Calculated properties

Within r2SCAN+rVV10, a coherent epitaxial Ir film on Co(0001) (1-ML overlayer) is found to have a Φ of 5.37 eV, a min. distance, first deposited layer to substrate cobalt atoms of 2.60 angstrom, a Bader partial charge per atom in the first layer of -0.22 e, a magnitude of the Hirshfeld spin moment per top-layer atom of 0.23 μ_B and a first moment of the top layer's d-projected DOS relative to E_F of -2.84 eV. an O vacancy with added Se near the interface of amorphous SiO2 on amorphous InGaZnO4 (model 2) (1.2 Å into the amorphous InGaZnO4 from interface 1) was studied in HISS (remark: one site in one model; a metastable level in HSE06; the glass itself may hold the carrier; includes a wider rearrangement of the stack; its depth differs with its charge; the same calculation in HSE06 missed its lab check), where its (+2/+1) charge transition level above the a-InGaZnO₄ VBM equals 2.61 eV. the gas-phase reaction SnBr → Sn + Br was studied in a collision-limit estimate on CCSD(T)//PBE0-D3(BJ) (remark: not checked against measurements; spin-orbit coupling is treated only roughly), where its log10(k∞,max/s⁻¹) at 200 °C equals -19.8, its log10(k∞,max/s⁻¹) at 300 °C equals -14.0 and its log10(k∞,max/s⁻¹) at 400 °C equals -9.8. Within LAK on r2SCAN geometries, an In atom (bonded to 6 O at 2.12 to 2.29 Å) in low-density non-crystalline InGaZnO₄ (mass density 5.53 g/cm³) (quenched, defect-free, sample ID 1) (remark: such values missed their lab check, which had only other elements; a learned potential made the glass) is found to have a quadrupole coupling constant C_Q of ¹¹⁵In of 194 MHz. Within optB88-vdW//rev-vdW-DF2, the reaction RhCl(PF3)2* → RhCl(PF3)* + PF3* on Rh(111) precovered with 10.2 Si per nm² (1.57 nm² cell) (remark: the same calculation in rev-vdW-DF2 missed its lab check on clean surfaces' barriers; an adsorbed state may be short-lived; it may split as it lands; the surface itself rearranges; only an estimate, as no saddle converged) is found to have an activation energy from the adsorbed reactant of 0.53 eV. Within HSE06 + transition-state theory with a kT/h prefactor, regular network Al-O bond near the interface of a-InGaZn₄O₇ with an a-Al₂O₃ overlayer (1.3 Å into the amorphous Al2O3 from interface 2, total charge 0, reaction: Al-O + H2 → Al-H + H-O) (remark: one path at one site in one model; more than one step, with one saddle converged; not checked against measurements) is found to have a decadic logarithm of the forward rate constant in 1/s, corrected for zero-point energy, at 125 °C of -17.8, a decadic logarithm of the forward rate constant in 1/s, corrected for zero-point energy, at 400 °C of -5.0, a log10(k_rev/s⁻¹) with zero-point energy correction at 125 °C of 7.8 and a log10(k_rev/s⁻¹) with zero-point energy correction at 400 °C of 10.1. Within r2SCAN ΔSCF on r2SCAN+rVV10 geometries, a Si atom (in H4NSi3; bonded to H and N, and to 2 Ru and Al of the surface) of reacted trisilylamine (split into H4NSi3 (on Al and Ru) and 5 × H (on Ru)) on pristine RuAl(110) (surface coverage 1.00 nm⁻²) (remark: not checked against measurements; other products may be lower) is found to have a Si 2p3/2 XPS chemical shift vs. Si bonded to 3 H and N in the free SiH₃(NSi₂H₆) molecule, corrected by adding the work function of the surface without the adsorbate of -3.11 eV, an initial-state part of the Si 2p3/2 shift (relative to Si bonded to 3 H and N in gaseous SiH3(NSi2H6), after adding the adsorbate-free surface's work function) of 0.21 eV and a final-state (screening) part of the Si 2p3/2 shift (relative to Si bonded to 3 H and N in gaseous SiH3(NSi2H6), after adding the adsorbate-free surface's work function) of -3.32 eV. Within HSE06 ΔSCF on r2SCAN geometries, C replacing N adjacent to Ti replacing Si in beta-Si₃N₄ [P6₃/m] (charge -1, on the N site with 3 Si at 1.73 to 1.74 Å, atom: Ti with 1 C at 1.86 Å and 3 N at 1.91 Å, part of the defect) (remark: such values missed their lab check, which had only other elements) is found to have a Ti 2p BE shift referenced to the titanium-on-silicon defect with charge 0 of -1.93 eV. Within r2SCAN+rVV10, adsorbed HBr on clean TiN(100) (molecular adsorption, coverage 0.86 nm⁻²) (remark: the program warned about an electronic state; at best metastable, as a reacted form is lower in r2SCAN+rVV10) is found to have an adsorbate net charge from Bader analysis of -0.05 e and a Δφ upon adsorption of -0.22 eV. The C interstitial in BN [F4̄3m] (net charge +1, 1 unpaired e⁻, 1E20 defects/cc, temperature 300 K, relaxation-time approx., free-carrier scattering omitted) was studied in PBEsol (partly with r2SCAN force constants) + T-matrix and Boltzmann transport (remark: the same calculation in r2SCAN missed its lab check on dopants that give free carriers; the defect's scattering is probably a little low; leaves out scattering by the defect's spin or reorientation; from a small supercell, whose images affect the defect strongly), where its ν at 50% cumulative κ_L equals 6.1 THz and its phonon mean free path ℓ at which the normalised accumulated κ is 50% equals 410 nm. Within HSE06, polar orthorhombic (Pca21) HfO2 with Zr on 50% of the cation sites, with the dopants filling adjacent cation planes in turn, normal to the polar phase's c axis (stress-free, Hf16Zr16O64 cell) is found to have a unit-cell parameter a of 5.256 angstrom, a b-axis lattice constant of 5.046 angstrom and a c of 5.072 angstrom. Within r²SCAN, O replacing N adjacent to Zn replacing Al in wurtzite AlN [P6₃mc] (most stable geometry for each charge state) (remark: not checked against measurements) is found to have a min eig(P_ij), elastic dipole tensor, q = +1, E_F − E_VBM = 0 (positive for expansion) of 1.4 eV, a middle of the three eigenvalues of the elastic dipole P, charge state q = +1, Fermi level pinned at the VBM, P > 0 for expansion of 2.5 eV and a highest principal component of the elastic dipole tensor, P_max (charge state +1, Fermi level at the valence band maximum, positive for expansion of the host) of 5.4 eV.